First-principles data

We ran r2SCAN with semicore states on an In atom (bonded to 5 O at 2.08 to 2.25 Å) in InGaZnO4 (amorphous, low density, 4.75 g/cm³) (quenched, defect-free, sample ID 4) (remark: such values missed their lab check, which had only other elements; a learned potential made the glass) and found that its quadrupole coupling C_Q of ¹¹⁵In is -194 MHz.